Calculated properties

Crystal  Symmetry  Case  Theory  Remark  Result
clean wz-ZnO(101̄0) surface  -  C atom (in C2H6Ga; bonded to 3 H and Ga; one of 2 alike) of the adsorbed product of the step GaMe3 → GaMe2* + Me*, at a coverage of 0.75/nm²  r2SCAN on r2SCAN+rVV10 geometries  the product may have lower forms  ground-state Bader charge of C -0.38 e; Bader charge of C with the core hole (hole charge included) -1.24 e; change in adsorbate Bader electron population from the ground state to the core-hole state (overestimates electron transfer) 0.18; CLS_max − CLS_min for C 1s over like atoms (initial state) 0.28 eV
monoclinic HfO₂(1̄11) fluorinated to 18.3 F atoms/nm²  -  C atom (bonded to 2 O and C) of intact adsorbed EtCOOH, at a coverage of 0.76/nm²  r2SCAN on r2SCAN+rVV10 geometries  the surface is metastable, as it has a lower form; a bond of the surface opens  ground-state Bader charge of C 1.55 e
4H-SiC  P6₃mc, #186  complex formed by Si-site Ti and interstitial H (Ti_Si–Hᵢ), 4H structure, charge state -1, at the silicon site coordinated by 4 carbon atoms at 1.88 to 1.89 Å  DFT (r2SCAN)  -  net Bader charge of one carbon atom located 3.5 Å from the centre of the defect -2.73 e; 2-atom average of the C net atomic charge (Bader) at 4.2 Å from the defect center -2.73 e
amorphous SiO₂ with a surface OH density of 4.1 nm⁻²  -  C atom (in C12H28HfO4; bonded to 3 H and C; one of 8 alike) of reacted Hf(OiPr)4 (split into C9H21HfO3 (on O) and C3H7O (on Si)), at a coverage of 0.34/nm²  r2SCAN on r2SCAN+rVV10 geometries  one small patch, and a learned potential made the glass; the surface is metastable, as it has a lower form; other products may be lower  ground-state Bader charge of C 0.04 e; Bader charge of C with the core hole (hole charge included) -1.11 e; change in adsorbate Bader electron population from the ground state to the core-hole state (overestimates electron transfer) 0.07; CLS_max − CLS_min for C 1s over like atoms (initial state) 0.95 eV